First-principles data

Within DD-PBE0 on HSE06 geometries, the V_{Ga} defect in β-Ga₂O₃ (space group C2/m) (charge -2, spin 1/2, on the Ga site with 4 O at a mean 1.84 Å, about Cs symmetry, nucleus: Ga with 6 O at 1.92 to 2.05 Å, part of the defect, 3.64 Å from the atom with the most spin) (remark: the state is in doubt) is found to have a quadrupole coupling eQVzz/h of ⁶⁹Ga of 15.7 MHz and a net spin on the atom (in its Voronoi cell) of 0.000 electrons.
Within r2SCAN on HSE06 geometries, interstitial F in wurtzite GaN (space group P63mc) (charge 0, spin 1/2, about Cs symmetry, nucleus: Ga with 4 N at 1.93 to 1.95 Å, 4.1 Å from the atom with the most spin, mean of 2 alike) (remark: this charge is never the stable one; the sign means little, as η is near 1) is found to have a quadrupole coupling eQVzz/h of ⁶⁹Ga of -1.38 MHz.